Simulation summary

1. Cu<sub>2</sub>MgSnSTe<sub>3</sub> in Cm: DFT-r2SCAN V/N 27 A^3/atom
2. Ti<sub>4</sub>Ru in I4/m: DFT-r2SCAN mean density of states in a window of roughly ±0.2 eV centred on E<sub>F</sub> 1.256 states/eV per atom
3. Ga2AlN3 in C222: PET-OMat-S (machine-learned potential) bulk modulus B 175 GPa
4. brookite TiO2 in Pbca, +3.6% shear strain between [001] and [100]: RS-DDH computed E<sub>g</sub> 3.7 eV; vs observed: unstrained TiO2 (brookite, Pbca): band gap 3.2 eV
5. ScInAl<sub>2</sub>N<sub>4</sub> in Cmmm, under 6 GPa: r²SCAN+rVV10 computed min. direct gap 3.327 eV
6. Ag<sub>3</sub>In in I4/mmm, uniaxially strained by +0.8% along [001]: DFT-r2SCAN average lateral strain -0.356 %
7. Pd<sub>7</sub>Ge in Fm-3m: GFN1-xTB (tight binding) polycrystalline shear modulus in the Voigt-Reuss-Hill approximation 9.41 GPa, Young's modulus (Voigt–Reuss–Hill average) 27.61 GPa, elastic modulus C<sub>11</sub> 141.2 GPa, elastic modulus C<sub>12</sub> 135.4 GPa, elastic modulus C<sub>44</sub> 19.64 GPa, Poisson's ratio (Voigt–Reuss–Hill average) 0.467
8. SrCoAlO₆ in P3̄1c, #163, using the SrCoGaO₆ cell parameters: DFT-r2SCAN (remark: doubtful: two programs disagree under PBEsol) mean density of states in a window of roughly ±0.4 eV centred on E<sub>F</sub> 0.494 states/eV per atom, spin polarization around the Fermi energy -99.79 %, highest spin moment of any atom 1.407 μB
9. LaCo2Ge2 in I4/mmm: DFT-PBEsol mean density of states in a window of roughly ±0.4 eV centred on E<sub>F</sub> 0.844 states/eV per atom
10. InSbSTe2 in Imm2: AM05 mean density of states in a window of roughly ±0.2 eV centred on E<sub>F</sub> 0.481 states/eV per atom
11. InAlPAs in Pmm2: DFT-PBEsol computed min. direct gap 1.028 eV
12. BeCd<sub>3</sub>SeTe<sub>3</sub> in Amm2: DFT-PBEsol (remark: doubtful) relative permittivity ε<sub>r</sub> (electronic contribution, averaged over directions) 8.414, n<sub>∞</sub> (orientational average) 2.901
13. NbPd in P4/nmm: DFT-HSE06 elastic modulus C<sub>13</sub> 154.2 GPa, elastic modulus C<sub>33</sub> 283.2 GPa, elastic modulus C<sub>44</sub> 103.3 GPa, Poisson's ratio (Voigt–Reuss–Hill average) 0.411
14. Ti<sub>2</sub>Nb<sub>2</sub>C<sub>3</sub> in R-3m: PET-OMat-S (machine-learned potential) V/N 12 A^3/atom
15. Zr<sub>8</sub>Ru<sub>3</sub>Zn in P4/mmm: DFT-PBEsol (remark: without LO-TO splitting) highest optical phonon frequency at Γ 238 cm⁻¹
16. Ga6AlAsSb6 in R3m: DFT-r2SCAN mean density of states in a window of roughly ±0.4 eV centred on E<sub>F</sub> 0.046 states/eV per atom
17. Mg<sub>3</sub>ZnSeS<sub>2</sub>Te in Fmm2: PET-OMat-S (machine-learned potential) bulk modulus B 48 GPa
18. PbSn<sub>2</sub>Se<sub>3</sub> in P-3m1: SCAN (remark: doubtful: it includes the strain energy of another functional's geometry) ΔH<sub>f</sub> -0.4 eV per atom
19. PbPtN in P4<sub>2</sub>/mmc: HSE12s computed E<sub>g</sub> 0.0 eV
20. Cd<sub>4</sub>GeSiO<sub>8</sub> in P2/m, +2.4% (010) biaxial strain, out-of-plane dimension fixed: GLLB-SC computed E<sub>g</sub> 2.0 eV
21. CuNi<sub>3</sub>S<sub>4</sub> in P-43m: PET-OMat-S (machine-learned potential) (remark: without LO-TO splitting) highest optical phonon frequency at Γ 317 cm⁻¹
22. Ru3PtNi2 in Pmma: DFT-PBEsol crystal density 13.38 g/cc, mean nearest-neighbour (NN) spacing 2.575 Å, a 3.704 Å, lattice constant b 3.748 Å, unit-cell parameter c 11.01 Å, average Ru-site bond length (12 nearest neighbors) 2.622 Å
23. Na<sub>2</sub>ZnSiS<sub>4</sub> in Pc: DFT-HSE06 computed min. direct gap 4.552 eV
24. MgCdS<sub>2</sub> in P-4m2: GLLB-SC conduction-band effective mass 0.27 m_e
25. SrAu2 in P6/mmm: DFT-HSE06 computed E<sub>g</sub> 0.0 eV
26. W<sub>6</sub>Ni<sub>7</sub> in R-3m, biaxial ε<sub>∥</sub> = +1%, (0001) plane: DFT-r2SCAN V/N 13 A^3/atom
27. CsCaSbCl<sub>6</sub> in P312, biaxial ε<sub>∥</sub> = +1%, (0001) plane: DFT-HSE06 computed E<sub>g</sub> 4.4 eV
28. GeC in R3m: optB88-vdW computed E<sub>g</sub> 2.1 eV
29. Co<sub>4</sub>Ni<sub>4</sub>N in I4/mmm, under uniaxial strain of +3.6% in the [001] direction, other dimensions fixed: PBEsol+DMFT largest persistent d-electron local moment in the paramagnet 0.816 μB, largest instantaneous d-shell magnetic moment 1.619 μB, quasiparticle mass enhancement 2.574
30. Ba<sub>4</sub>CuAgAu<sub>2</sub>O<sub>8</sub> in I4/mmm, under 2.5 GPa: DFT-r2SCAN a 5.498 Å, unit-cell parameter c 18.00 Å, crystal density 7.585 g/cc, mean nearest-neighbour (NN) spacing 2.145 Å, smallest first-neighbour distance of gold 1.972 Å, longest Au–neighbour distance in the first coordination sphere 1.973 Å
31. Sr<sub>2</sub>RuCuZn<sub>6</sub> in C2/m, biaxial ε<sub>∥</sub> = +3%, (001) plane: DFT-r2SCAN mean density of states in a window of roughly ±0.2 eV centred on E<sub>F</sub> 0.381 states/eV per atom, strain energy per atom 7.508 meV atom⁻¹, direction-averaged in-plane stress σ<sub>ip</sub> (positive for tension) 1.782 GPa
32. BaZn<sub>2</sub>O<sub>3</sub> in Immm: DFT-HSE06 ΔH<sub>f</sub> -1.9 eV per atom